[HSE06 on r²SCAN+rVV10 geometries] wurtzite GaN co-doped with Sr (8.33% of cation sites) and Zr (8.33% of cation sites), stress-free, one quasi-random Ga40Sr4Zr4N48 cell, uniform polarization reversal through the layered hexagonal structure (remark: not checked against measurements): polarization switching barrier = 385.9 meV per formula unit
[r²SCAN+rVV10] wurtzite GaN with In on 33.3% of the cation sites, (0001) film at -2% biaxial strain, one quasi-random Ga32In16N48 cell, uniform polarization reversal through the layered hexagonal structure (remark: not checked against measurements): polarization switching barrier = 610.9 meV per formula unit, energy offset of the reversed-polarization state from the starting state, without dopant migration = 0.2 meV per formula unit, spontaneous polarization Ps (half the switched charge along c) = 132.6 μC cm⁻²
[HSE06 on r²SCAN+rVV10 geometries] Pca21-phase HfO₂ doped with 6.25% Gd and 6.25% Sc (cation-site basis) and containing 3.12% compensating O vacancies (O-site basis), stress-free, one quasi-random Hf28Gd2Sc2O62 cell, uniform polarization reversal with oxygen crossing the cation planes, through Pbcm (remark: not checked against measurements): polarization switching barrier = 186.9 meV per formula unit
[r²SCAN+rVV10] wurtzite GaN co-doped with Ca (16.7% of cation sites) and Hf (16.7% of cation sites), stress-free, one quasi-random Ga32Ca8Hf8N48 cell, lowest unconstrained path found for polarization reversal in 48 formula units (remark: not checked against measurements): polarization switching barrier = 73.0 meV per formula unit